First-principles data

With PBEsol, we obtain for Li$_{5}$MnPt$_{6}$ (Immm) (AFM stacking of FM (001) layers) (remark: doubtful) a ΔE vs. FM start of 29.60 meV per Mn atom.
Calculations on LaZrAgN (Cmcm) (+2% biaxial strain in the (100) plane) with PET-MAD-S 1.6 (machine-learned potential) yield an average volume per atom of 20 Å³/atom.
Calculations on ordered MgSe$_{0.25}$S$_{0.25}$Te$_{0.5}$ (P1) with r2SCAN yield a formation energy of -1.3 eV atom⁻¹.
With LDA, we obtain for strontium manganite (SrMnO$_{3}$) (R-3c) (AFM stacking of FM (0001) layers) (remark: doubtful: it includes the strain energy of another functional's geometry) a ΔE vs. FM start of -207.4 meV per Mn atom.
With PET-OMat-S (machine-learned potential), we obtain for Ta$_{2}$Co$_{3}$Cu (R-3m) a c$_{44}$ of 81.24 GPa, a ν$_{VRH}$ of 0.300, a polycrystalline longitudinal sound velocity of 5.125 km/s, a shear sound speed (polycrystalline) of 2.741 km/s and an elastic Debye temperature θ$_{D}$ of 388.8 K.
Calculations on TaW$_{4}$MoN$_{6}$ (P-6m2) with MGGAC yield a near-Fermi-level density of states (DOS, window half-width ≈ 0.4 eV) of 0.486 states/eV per atom.
Calculations on SnCd$_{3}$S$_{4}$ (Pm) with PBEsol+D3(BJ) (remark: doubtful: it includes the strain energy of another functional's geometry) yield a formation energy of -0.5 eV atom⁻¹.
With PBEsol+SOC, we obtain for H$_{4}$CrO$_{2}$I$_{2}$ (Pmna) (at a pressure of 2.5 GPa) a highest spin magnetic moment among all atomic sites of 3.600 μB and a highest atom-resolved orbital moment m$_{L}$ in absolute value of 0.007 μB.
With PBEsol, we obtain for MgTe (P63/mmc) (at 4 GPa) a median optical transition energy of 4.913 eV.
With PBEsol, we obtain for Hf4MoGa (P4/mcc) a bulk modulus B$_{0}$ of 132 GPa.
Calculations on Pd$_{3}$Au$_{8}$ (C2/m) with PBEsol yield a formation energy of -0.1 eV atom⁻¹.
With optB88-vdW, we obtain for B2 MnRh (remark: doubtful: it includes the strain energy of another functional's geometry) a formation energy of -0.1 eV atom⁻¹.
Calculations on Cu4RuAl5 (P4/mmm) with PET-OMat-S (machine-learned potential) (remark: without LO-TO splitting) yield a highest Γ-point phonon frequency of 401 cm⁻¹.
Calculations on La$_{2}$Ir$_{3}$CuAl$_{4}$ (P-4m2) with PET-OMat-S (machine-learned potential) yield a softest optical mode frequency at q = 0 (negative if unstable) of 41.80 cm⁻¹.
Calculations on Sc3As2Se (P-3m1) with PBEsol yield a reflectance at 589 nm of 35.70 %, a refractive index n (λ = 589 nm) of 3.277, an extinction coefficient k at 589 nm of 1.447, a refractive index n (λ = 193 nm) of 1.862 and an extinction coefficient k at 193 nm of 2.000.
Calculations on TiVSn$_{2}$S$_{8}$ (P2/m) with r²SCAN+D3(BJ) yield a near-Fermi-level density of states (DOS, window half-width ≈ 0.4 eV) of 0.271 states/eV per atom, a spin polarization P close to the Fermi level of 58.81 % and a highest spin magnetic moment among all atomic sites of 1.130 μB.
Calculations on CrSiSe$_{3}$ (R-3) with LDA yield a highest spin magnetic moment among all atomic sites of 2.792 μB.
Calculations on Nb3Co4Ge4 (Immm) with SevenNet-l3i5 (machine-learned potential) yield a softest optical mode frequency at q = 0 (negative if unstable) of 62.12 cm⁻¹.
Calculations on Y$_{2}$ScNi$_{9}$ (R-3m) (at a pressure of 6 GPa) with BEEF-vdW yield a theoretical VBM–CBM gap of 0.0 eV.
Calculations on potassium manganese chloride (KMnCl$_{3}$) (Pm-3m) (under biaxial strain of -3% in the (111) plane) with r²SCAN+rVV10 yield an average volume per atom of 24 Å³/atom.
Calculations on Bi2Si3O9 (P63/m) (-2.4% uniaxial strain along [1-100]) with PET-OMAD-S (machine-learned potential) yield an energy difference ΔE with respect to the unstrained lattice of 2.886 meV atom⁻¹ and a uniaxial stress (+ tensile, − compressive) of -2.784 GPa.
With r²SCAN+SOC, we obtain for Ti$_{2}$RuNiBi$_{2}$ (I-42d) (under biaxial strain of +0.8% in the (001) plane) an average volume per atom of 19 Å³/atom.
With LDA, we obtain for Cs2LiOsC6N6 (Fm-3m) (remark: doubtful: it includes the strain energy of another functional's geometry) a formation energy of -0.1 eV atom⁻¹.
Calculations on RhSn$_{2}$ (Pnma) with PBEsol yield a formation energy of -0.3 eV atom⁻¹.
With HSE06+D3, we obtain for La$_{2}$PbI$_{2}$ (R-3m) (under biaxial strain of -1% in the (001) plane) a theoretical E$_{g}$ (direct) of 0.780 eV, a median optical transition energy of 2.564 eV, an energy difference ΔE with respect to the unstrained lattice of 1.549 meV atom⁻¹ and a ⟨σ$_{∥}$⟩ (tension positive) of -0.614 GPa.
With r2SCAN, we obtain for ScTaCoSi2 (C2/m) (-1% biaxial strain in the (010) plane) a near-Fermi-level density of states (DOS, window half-width ≈ 0.2 eV) of 0.584 states/eV per atom, an energy difference ΔE with respect to the unstrained lattice of 3.021 meV atom⁻¹ and a ⟨σ$_{∥}$⟩ (tension positive) of -3.307 GPa.
Calculations on YAuOSe (Cmme) with SevenNet-l3i5 (machine-learned potential) yield a bulk modulus B$_{0}$ of 82 GPa.
Calculations on Ba3In2O6 (I4/mmm) (-2.4% biaxial strain in the (001) plane) with HSE06 (remark: doubtful) yield a reflectance at 589 nm of 11.20 % and a refractive index n (λ = 589 nm) of 2.006.
With PBEsol, we obtain for V$_{5}$W$_{2}$Cr (I4/mmm) (at a pressure of 12 GPa) a near-Fermi-level density of states (DOS, window half-width ≈ 0.2 eV) of 1.029 states/eV per atom.
Calculations on BaMg$_{2}$LaMn (P4/mmm) with SevenNet-l3i5 (machine-learned potential) (remark: without LO-TO splitting) yield a highest Γ-point phonon frequency of 225 cm⁻¹.
With PBEsol+SOC, we obtain for Ba$_{2}$CoB$_{2}$O$_{6}$ (R-3m) a magnetic moment of 0.3 μB per atom.
Calculations on Ba3SrMg4 (P4/mmm) with HSE06 (remark: doubtful: it includes the strain energy of another functional's geometry) yield a formation energy of -0.1 eV atom⁻¹.